First-principles data

| crystal | space group | system | functional | remark | result |
|---|---|---|---|---|---|
| low quartz (SiO2) | - | Si vacancy defect paired with an O vacancy defect (v_Si–v_O), energetically preferred configuration in each charge state | HSE | depends on the cell's size; not checked against measurements | relaxation volume (charge -1, Fermi level at the valence band top) -23.8 Å³; relaxation volume (charge -1, Fermi level at the conduction band bottom) -40.7 Å³ |
| pristine monoclinic HfO2(001) | - | C atom (bonded to 2 C and F) of intact adsorbed hexafluorobutadiene, at a coverage of 0.95/nm² | HSE06 ΔSCF on r2SCAN+rVV10 geometries | its lab check passed, but had no case like this; the surface is metastable, as it has a lower form; at best metastable, as a reacted form is lower; a bond of the surface opens | core-level C 1s binding energy (from the vacuum level of the adsorbate-free surface, calibrated to one measured line) 293.03 eV |
| Al2Pt | Fm-3m | isolated [100] nanowire with a diameter of 0.82 nm, made, 18 atoms per unit cell, composition Al12Pt6 | RPBE on rescaled r2SCAN geometries | - | density of states at the Fermi level 0.363 states/(eV atom) |
| AlH(CH3)2* → Al(CH3)2* + H* on the Al-terminated Al3Ta(110) surface with 8.6 CH3/nm² preadsorbed | - | 1.4 nm² surface supercell | RPBE//rev-vdW-DF2 | an adsorbed state may be short-lived; the layer has a lower arrangement that the search missed; the layer rearranges into a higher form than its reference, and a lower one may exist | activation barrier from the adsorbed reactant 2.48 eV |